DFT results

We ran RPA+ on r2SCAN's orbitals on diffusion of interstitial Ag in α-quartz SiO2 (charge state +1) (remark: this method missed its lab check) and found that its migration barrier (along [0 0 1]) is 0.07 eV.
We ran CCSD(T) embedded in RPA+ on diffusion of interstitial Ga in zinc-blende InP (charge state +3) and found that its migration barrier (in all three dimensions) is 1.50 eV.
When Sr migration by the vacancy mechanism in SnO2 (P42/mnm) (rutile, on Sn's site, paired with a vacancy of Sn, charge -6) is calculated with HSE06 (remark: The guest and the vacancy have formal charges of one sign, so they may repel, and be kept together only by the definition), the migration barrier (in all three dimensions) is 2.47 eV.
We ran r2SCAN on diffusion of interstitial Na in 3C-SiC (charge state +1) (remark: this method missed its lab check) and found that its migration barrier (in all three dimensions) is 1.96 eV.
When vacancy-assisted diffusion of substitutional Mg on Y sites in bixbyite Y2O3 (charge state -4) is calculated with RPA+ on r2SCAN's orbitals (remark: The guest and the vacancy have formal charges of one sign, so they may repel, and be kept together only by the definition; this method missed its lab check), the migration barrier (in all three dimensions) is 2.40 eV.
When vacancy-assisted diffusion of substitutional Au on Co sites in hcp Co (P6_3/mmc) is calculated with r2SCAN (remark: In r2SCAN this host's supercell distorts by itself, as its close-packed layers shift by about 0.02 Å into pairs, which gains about 0.3 eV), the migration barrier (in all three dimensions) is 0.93 eV, the top of the highest hop in which the guest moves is 0.69 eV and the activation energy of diffusion is 2.42 eV.
We ran RPA+ on r2SCAN's orbitals on diffusion of interstitial Fe in ordered zinc-blende SiGe (charge state +1, unpaired electrons: 3) (remark: The search reached its limit of time before it had tried every likely hop, so a lower path is likelier than usual) and found that its migration barrier (in all three dimensions) is 0.58 eV.
We ran CCSD(T) embedded in RPA+ on I migration by the vacancy mechanism in KI (rock-salt, charge +1) and found that its migration barrier (one hop, over the shortest distance, 5.02 Å) is 0.69 eV.
We ran r2SCAN on a learned potential's paths on diffusion of interstitial Mg in hexagonal Mg2IrSn (P6_3/mmc) (path: the easiest) and found that its migration barrier is 0.65 eV.
We ran r2SCAN on a learned potential's paths on diffusion of interstitial Zn in cubic CdZn3Se4 (P-43m) (ion charge: 2, path: the easiest) and found that its migration barrier is 0.80 eV.
When diffusion of interstitial Br in zinc-blende GaP (charge state -1) is calculated with r2SCAN (remark: The lowest form's or the saddle's largest moves, in the smaller cell and then in HSE06, add up to over 0.8 Å, so HSE06's value is less sure; not checked against measurements), the migration barrier (in all three dimensions) is 1.14 eV.
When vacancy-assisted diffusion of substitutional Si on In sites in bixbyite In2O3 (Ia-3) (charge state -2) is calculated with HSE06, the migration barrier (in all three dimensions) is 2.00 eV and the top of the highest hop in which the guest moves is 1.93 eV.
We ran HSE06 on diffusion of interstitial W in monoclinic ZrO2 (charge state +2) (remark: this method missed its lab check) and found that its migration barrier (along [1 0 1]) is 3.20 eV.
When Ni migration by the vacancy mechanism in La3NiAlS7 (P63) (charge: 2, path: the easiest) is calculated with r2SCAN on a learned potential's paths, the migration barrier is 0.82 eV.
We ran RPA+ on r2SCAN's orbitals on S migration by the interstitial mechanism in HfO2 (polar orthorhombic, charge +2) (remark: this method missed its lab check) and found that its migration barrier (along [0 0 1]) is 1.23 eV.
We ran r2SCAN on diffusion of interstitial As in rhombohedral LaAlO3 (R-3c) (charge state -1) (remark: r2SCAN's barrier changed by -0.35 eV from the smaller supercell to the larger, so it may not be converged in the cell's size) and found that its migration barrier (in all three dimensions) is 0.96 eV.